Calculated properties

Q: What does AM05 give for MgPb2TeO6 (Fm-3m) (+1.5% biaxial strain in the (001) plane) (remark: doubtful)?
A: The hole mass (harmonic mean over directions) is 1.520 m_e.

Task: estimate the PBE+U result for Gd4IrIn (F-43m).
Answer: formation energy -0.51 eV per atom

Task: estimate the PBE+D3(BJ) result for LaYTe6 (Amm2) (+0.5% (001) biaxial strain).
Answer: volume 30.3 Å³ per atom

Task: estimate the vdW-DF-C09 result for AlBN2 (Pmm2) (under 1.5 GPa).
Answer: calculated band gap 2.76 eV